Calculated properties

According to r2SCAN meta-GGA, AgZn2AlSe4 in I-42m has a strongest IR peak position of 348 cm⁻¹, an integrated intensity of the strongest infrared absorption band of 598 km/mol, a total infrared absorption intensity of 1737 km/mol and a highest polar longitudinal optical phonon frequency of 384 cm⁻¹.
At the r2SCAN+rVV10 and r2SCAN level, hexagonal Mo3Te2Se4 in No. 187 shows a strongest IR peak position of 242 cm⁻¹, an integrated intensity of the strongest infrared absorption band of 295 km/mol, a total infrared absorption intensity of 475 km/mol and a highest polar longitudinal optical phonon frequency of 347 cm⁻¹.
At the PBEsol+U level, CuRuTeO6 in C2/c shows a strongest IR peak position of 497 cm⁻¹, an integrated intensity of the strongest infrared absorption band of 2038 km/mol, a total infrared absorption intensity of 6697 km/mol and a highest polar longitudinal optical phonon frequency of 684 cm⁻¹.
At the r2SCAN+U and HSE06 level, triclinic RhCoSrO6 in No. 1 shows a strongest IR peak position of 482 cm⁻¹, an integrated intensity of the strongest infrared absorption band of 3714 km/mol, a total infrared absorption intensity of 9192 km/mol and a highest polar longitudinal optical phonon frequency of 685 cm⁻¹.
According to r2SCAN meta-GGA, CaIn2TiO6 in R3 has a strongest IR peak position of 415 cm⁻¹, an integrated intensity of the strongest infrared absorption band of 2971 km/mol, a total infrared absorption intensity of 9949 km/mol and a highest polar longitudinal optical phonon frequency of 675 cm⁻¹.
According to r2SCAN+rVV10 and r2SCAN, Ag2ZnI4 in Pmn21 has a strongest IR peak position of 173 cm⁻¹, an integrated intensity of the strongest infrared absorption band of 79.3 km/mol, a total infrared absorption intensity of 388 km/mol and a highest polar longitudinal optical phonon frequency of 187 cm⁻¹.
According to r2SCAN meta-GGA, tetragonal Bi2O3 (bismuth trioxide) in No. 114 has a strongest IR peak position of 271 cm⁻¹, an integrated intensity of the strongest infrared absorption band of 730 km/mol, a total infrared absorption intensity of 5345 km/mol and a highest polar longitudinal optical phonon frequency of 646 cm⁻¹.
According to r2SCAN meta-GGA, orthorhombic SrAl2S4 (strontium thioaluminate) in No. 70 has a strongest IR peak position of 457 cm⁻¹, an integrated intensity of the strongest infrared absorption band of 754 km/mol, a total infrared absorption intensity of 2931 km/mol and a highest polar longitudinal optical phonon frequency of 526 cm⁻¹.
At the r2SCAN+rVV10 and PBEsol+U level, monoclinic CrPSeS3 in No. 12 shows a strongest IR peak position of 480 cm⁻¹, an integrated intensity of the strongest infrared absorption band of 456 km/mol, a total infrared absorption intensity of 1766 km/mol and a highest polar longitudinal optical phonon frequency of 615 cm⁻¹.
According to r2SCAN+rVV10 and r2SCAN, rhombohedral SmSI in No. 166 has a strongest IR peak position of 256 cm⁻¹, an integrated intensity of the strongest infrared absorption band of 602 km/mol, a total infrared absorption intensity of 801 km/mol and a highest polar longitudinal optical phonon frequency of 311 cm⁻¹.
At the r2SCAN+rVV10 and r2SCAN level, trigonal caesium antimony chloride in No. 164 shows a strongest IR peak position of 167 cm⁻¹, an integrated intensity of the strongest infrared absorption band of 1760 km/mol, a total infrared absorption intensity of 3534 km/mol and a highest polar longitudinal optical phonon frequency of 292 cm⁻¹.
At the r2SCAN and HSE06 level, triclinic VCuF6 in No. 2 shows a strongest IR peak position of 637 cm⁻¹, an integrated intensity of the strongest infrared absorption band of 984 km/mol, a total infrared absorption intensity of 3396 km/mol and a highest polar longitudinal optical phonon frequency of 786 cm⁻¹.
According to r2SCAN meta-GGA, CaO (calcia) has a strongest IR peak position of 284 cm⁻¹, an integrated intensity of the strongest infrared absorption band of 1385 km/mol, a total infrared absorption intensity of 1385 km/mol and a highest polar longitudinal optical phonon frequency of 566 cm⁻¹. In experiments on CaO (Fm-3m), the zone-centre LO phonon is 557 cm⁻¹ (NaCl type).
According to r2SCAN+rVV10 and r2SCAN, orthorhombic GeSe2 (germanium(IV) selenide) in No. 43 has a strongest IR peak position of 250 cm⁻¹, an integrated intensity of the strongest infrared absorption band of 159 km/mol, a total infrared absorption intensity of 461 km/mol and a highest polar longitudinal optical phonon frequency of 328 cm⁻¹.
According to r2SCAN meta-GGA, orthorhombic Cu2SiSe2S in No. 36 has a strongest IR peak position of 369 cm⁻¹, an integrated intensity of the strongest infrared absorption band of 570 km/mol, a total infrared absorption intensity of 1586 km/mol and a highest polar longitudinal optical phonon frequency of 464 cm⁻¹.
At the r2SCAN meta-GGA level, Sr2LaNbO6 in P21/c shows a strongest IR peak position of 310 cm⁻¹, an integrated intensity of the strongest infrared absorption band of 1445 km/mol, a total infrared absorption intensity of 12832 km/mol and a highest polar longitudinal optical phonon frequency of 672 cm⁻¹.